CaNi in No. 166 by r2SCAN meta-GGA (remark: the magnetic order is undecided) => maximum local moment m_max 0.17 μ_B, net magnetization 0.03 T, absolute value of the spin polarization at EF 29 %, ferromagnetic stabilization energy relative to the lowest competing magnetic order -0.1 meV per magnetic atom